First-principles data

Compound	Symmetry	System	Theory	Remark	Result
monoclinic Ga2O3	-	N_{O}–V_{O} center, O sites with 4 Ga ligands, mean bond length 2.01 Å, and 3 Ga ligands, mean bond length 1.87 Å, net spin moment 1 μB when the charge is 0 and 0 μB when it is -1, metastable geometry at charge 0	r2SCAN + one-dimensional multiphonon theory with HSE06 coupling	one charge is never the lowest (negative U); the host also self-traps holes; from an extrapolated curve; other routes probably dominate; near or past the s-wave limit, so it only shows fast capture; such values missed their lab check badly, and real capture can be far faster	direct multiphonon hole capture cross-section at 300 K, charge state -1 3.9e-14 cm²
rutile TiO2	P42/mnm	interstitial H, net spin 0 μB at charge +1 and 1 μB at charge 0	HISS + one-dimensional multiphonon theory with HSE06 coupling	depends on the cell's size; from an extrapolated curve; other routes probably dominate; such values missed their lab check badly, and real capture can be far faster	direct nonradiative multiphonon electron capture cross section at T = 300 K, initial charge state +1 2.9e-16 cm²
diamond cubic Si	-	N_{Si}–C_{i} center, M_tot = 1 μ_B at q = 0, M_tot = 0 μ_B at q = -1	HSE06 + one-dimensional multiphonon theory	such values missed their lab check badly, and real capture can be far faster	direct nonradiative multiphonon electron capture cross section at T = 300 K, initial charge state 0 3.5e-14 cm²; direct nonradiative multiphonon electron capture cross section at T = 150 K, initial charge state 0 6.2e-14 cm²; direct nonradiative multiphonon electron capture cross section at T = 450 K, initial charge state 0 2.4e-14 cm²; direct multiphonon rate coefficient for electron capture at T = 300 K into the defect with initial charge q = 0 7.3e-07 cm³/s; E_a of the electron capture cross section around 300 K, defect initially in charge state 0 -0.02 eV
monoclinic HfO2	-	Ni_{i} defect, M_tot = 1 μ_B at q = +3, M_tot = 0 μ_B at q = +2	DD-r2SCAN + one-dimensional multiphonon theory with HSE06 coupling	the host also self-traps holes; the repulsion is overstated; depends on where the coupling is taken; such values missed their lab check badly, and real capture can be far faster	direct multiphonon hole capture cross-section at 300 K, charge state +2 4.7e-21 cm²
GaInO4Zn	#10	Li_{Zn}–Li_{Zn} center, ordered-cation model, N↑ − N↓ equivalent to 1 μB at q = +1 and 0 μB at q = 0	HISS + one-dimensional multiphonon theory with HSE06 coupling	other routes probably dominate; such values missed their lab check badly, and real capture can be far faster	direct nonradiative multiphonon electron capture cross section at T = 300 K, initial charge state +1 1.1e-21 cm²